Compound  Symmetry  Case  Functional  Remark  Formation energy [eV/atom]
Ge1 O4 Zr1  Cmmm  -  DFT (PBEsol)  -  -2.52
Mo1 Te4 W1  C2/m  2D form, layer count 1  PET-OMat-S+D3(BJ) (machine-learned potential)  -  -0.05
Se4 Sn1 Zr1  Imma  -  PET-OMAD-S (machine-learned potential)  -  -0.79
Mo1 S8 Sn1 Ti1 W1  P-1  -  r2SCAN+rVV10  doubtful: it includes the strain energy of another functional's geometry  -0.84
Ge9 N16 Si3  P1  -  DFT-LDA  -  -0.62
vacancy-ordered double perovskite Cs2PbCl6  -  -  PET-MAD-S 1.6 (machine-learned potential)  -  -1.63
Al4 B1 Ga1 N6  Cm  -  DFT (PBE)  -  -1.01
Bi3 S2 Sb1 Se1 Te3  Cm  -  rev-vdW-DF2  -  -0.29